According to HSE06, a Cd substitutional on Si (Cd<sub>Si</sub>) in zincblende Si<sub>0.5</sub>Ge<sub>0.5</sub> (an ordered alloy, charge -1, spin 1/2, about Cs symmetry, nucleus: Ge with 3 Si at 2.37 to 2.38 Å and 1 Cd at 2.63 Å, with the most spin) (remark: sensitive to the k-mesh; the isotropic part lacks core polarization) has a smallest-magnitude principal value of the ⁷³Ge hyperfine tensor of -18.4 MHz, an intermediate-magnitude principal value of the ⁷³Ge hyperfine tensor of -18.5 MHz and a principal component of A(⁷³Ge) with the largest absolute value of -69.9 MHz.
According to HSE06, a N–N defect pair (N<sub>O</sub>–N<sub>O</sub>) in rutile GeO<sub>2</sub> [P4<sub>2</sub>/mnm] (charge +1, spin 1/2, about C1 symmetry, nucleus: Ge with 5 O at 1.84 to 1.93 Å and 1 N at 1.93 Å, 1.93 Å from the atom with the most spin) (remark: this charge is never the stable one; the isotropic part lacks core polarization) has a smallest-magnitude principal value of the ⁷³Ge hyperfine tensor of 15.0 MHz, an intermediate-magnitude principal value of the ⁷³Ge hyperfine tensor of 15.0 MHz and a principal component of A(⁷³Ge) with the largest absolute value of 16.2 MHz.
At the HSE06 level, a vacancy–F defect pair (V<sub>Ge</sub>–F<sub>i</sub>) in alpha-Ge (at the measured lattice, charge -1, spin 1, about Cs symmetry, nucleus: Ge with 4 Ge at 2.45 to 2.47 Å, 4.17 Å from the atom with the most spin, mean of 2 alike) (remark: the ground state is unsure; probably depends on the cell's size; the isotropic part lacks core polarization) shows a smallest-magnitude principal value of the ⁷³Ge hyperfine tensor of -7.21 MHz, an intermediate-magnitude principal value of the ⁷³Ge hyperfine tensor of -7.41 MHz and a principal component of A(⁷³Ge) with the largest absolute value of -10.1 MHz.
At the HSE06 level, a Be–Ge defect pair (Be<sub>Al</sub>–Ge<sub>Al</sub>) in wurtzite AlN [P6<sub>3</sub>mc] (charge -1, spin 1/2, about Cs symmetry, nucleus: Ge with 4 N at 1.95 to 2.00 Å, part of the defect and with the most spin) (remark: this charge is never the stable one; the isotropic part lacks core polarization) shows a smallest-magnitude principal value of the ⁷³Ge hyperfine tensor of -486 MHz, an intermediate-magnitude principal value of the ⁷³Ge hyperfine tensor of -487 MHz and a principal component of A(⁷³Ge) with the largest absolute value of -513 MHz.